DFT results

When a 2D sheet of As6 S1 Se4 Te4 (on the lattice of Sb6SSe4Te4) is calculated with PBEsol0 (remark: doubtful: a control may not isolate what it is meant to, or may not be quite as described), the VBM depth below vacuum is 6.11 eV. We ran DFT-r2SCAN on a 2D sheet of Pb1 Se1 (-0.5% uniaxial strain in its plane, at right angles to a shortest lattice vector) and found that its VBM depth below vacuum is 4.58 eV. We ran DFT-HSE06 on a sheet of GeSc2Se4 (+1.5% biaxial strain in its plane) (remark: doubtful) and found that its VBM depth below vacuum is 5.09 eV. We ran PW91 on a 2D sheet of Al3 Ga1 In2 S9 (on the lattice of In2GaSb3S9) (remark: doubtful) and found that its VBM depth below vacuum is 6.58 eV. We ran DFT-PBE on a 2D sheet of ordered InSe0.5S0.5 (remark: doubtful) and found that its VBM depth below vacuum is 6.03 eV. When a sheet of MgO is calculated with DFT-PBE, the VBM depth below vacuum is 4.93 eV. When a 2D sheet of S6 Sn2 Ti1 is calculated with DFT (LDA), the VBM depth below vacuum is 6.51 eV. When a 2D sheet of Sb2 Sn1 Te4 is calculated with rev-vdW-DF2, the VBM depth below vacuum is 4.94 eV.